Computed values

trigonal ordered W$_{0.5}$Mo$_{0.5}$Al$_5$ [P312] by r2SCAN → mean density of states in a window of roughly ±0.4 eV centred on E$_F$ 0.171 states/eV per atom
hexagonal MgTe (magnesium telluride) [P6$_3$mc], (10$\bar{1}$0) face, film thickness 3.9 Å by PBE+D3 → EA 2.93 eV
monoclinic ordered TiSi$_{0.5}$Ge$_{1.5}$(100) surface [C2], film thickness 8.6 Å by PBEsol → surface formation energy 1.65 J/m2
rhombohedral InNaF$_4$(11$\bar{2}$0) surface [R$\bar{3}$m], film thickness 3.9 Å by PBE → surface formation energy 0.19 J/m2
fluorite-type cobalt disilicide, neutral v$_\text{Co}$ defect, supercell of 24 atoms, under cobalt-rich conditions by LDA → defect formation enthalpy ΔH$_f$ 2.55 eV
δ′-niobium mononitride(10$\bar{1}$0) surface, film thickness 5.1 Å by PBEsol → mean density of states in a window of roughly ±0.2 eV centred on E$_F$ 0.766 states/eV per atom
trigonal PdTe$_2$ (palladium ditelluride) [P$\bar{3}$m1], (10$\bar{1}$0) face, film thickness 7.0 Å by optB88-vdW → computed bandgap 0.00 eV; vs lab value: bulk PdTe2 (C6, P-3m1): band gap = 0 eV (a metal, no gap)
orthorhombic Ta$_3$Ge$_4$Si$_2$(001) surface [C222], film thickness 20.0 Å by PBEsol → surface formation energy 2.00 J/m2
α-Sn [Fd-3m] by MS2 → computed bandgap 0.00 eV; vs lab value: band gap = 0.0 eV (α, 300 K)
tetragonal Os$_2$LuSi$_2$(100) surface [I4/mmm], film thickness 4.1 Å by r²SCAN+rVV10 → work function φ 4.71 eV
orthorhombic CdAu$_2$NaGe$_2$(100) surface [Imm2], film thickness 4.3 Å by PBE → ⟨d$_{NN}$⟩ 2.650 Å, slab thickness between the outermost nuclei 3.650 Å, smallest interatomic separation 2.512 Å
monoclinic ordered In$_{0.2}$Ga$_{0.4}$Al$_{0.4}$As [Cm], Si$_\text{Ga}$ defect (site 1 of 2), substituted fraction x = 1/6 by LDA (remark: doubtful: it includes the strain energy of another functional's geometry) → substitution energy E$_{sub}$ 1.27 eV